r2SCAN gives hexagonal Ta3AsS6 (No. 182) a formation energy of -1.0 eV/atom. r2SCAN gives trigonal Co5Rh6Ge (No. 164) a largest atomic magnetic moment of 2.16 μ_B, a magnetisation μ0M of 0.95 T, a Fermi-level spin polarization magnitude of 32 % and an energy of the lowest non-ferromagnetic order relative to the ferromagnetic state of 17 meV per magnetic atom. r2SCAN+rVV10 predicts that orthorhombic CaPb2S3 (No. 71) has a crystal density of 6.04 g/cc, an energy above the convex hull of competing phases of 15 meV atom⁻¹ and an atomization energy per atom of 4.20 eV/atom. r2SCAN gives the monoclinic Sr2IrTaO6(010) surface (No. 14) an E_surf of 1.8 J m⁻². r2SCAN predicts that the trigonal NaCaCuSiC6(0001) surface (No. 156) (remark: on the Na side of (0001), nearest to Na and Si) has an energy barrier for dissociating gaseous H2 on the surface (r²SCAN) of 0.66 eV, a H2 dissociation TS energy (r2SCAN) of 0.66 eV and an EFS(H2 dissociation, adjacent fragments, r²SCAN) of 0.59 eV. r2SCAN gives the hexagonal KGd2H2S2(0001) surface (No. 194) an E_surf of 0.6 J m⁻². r2SCAN gives the tetragonal ScTi4C5(001) surface (No. 87) an E_surf of 1.7 J m⁻². r2SCAN+U gives the monoclinic La2TiVO6(111) surface (No. 14) an E_surf of 1.3 J m⁻². PBEsol gives KSr2Ni5Ge5 (P4/nmm) a magnetic moment per atom of 0.0 μ_B/atom. r2SCAN predicts that the orthorhombic LaNiSi2(131) surface (No. 63) (remark: on (131), C next to La and Ni, H to Ni) has an energy barrier for dissociating gaseous CH4 on the surface (r²SCAN) of 0.77 eV, an activation barrier Ea for CH4(ads) dissociation calculated with the r2SCAN functional of 0.99 eV and a CH4 dissociation TS energy (r2SCAN) of 0.77 eV. HSE06 gives Mg4ZnS5 (P2/m) a theoretical E_gap of 3.6 eV. r2SCAN+rVV10 predicts that monoclinic (H3O)2(NO2)(NO3)3 (No. 4) has a formation energy of -0.6 eV/atom. r2SCAN predicts that Fe7Pt24 (Pm-3m) has a V/N of 15 Å^3/atom. HSE06 predicts that CaMn(BO3)2 (R-3c) has a theoretical smallest direct gap of 3.95 eV. r2SCAN predicts that hexagonal FeWN2 (No. 187) has a G of 140 GPa and a tensile modulus of 365 GPa. HSE06 predicts that monoclinic CaScAl3O7 (No. 14) has a V/N of 13 Å^3/atom.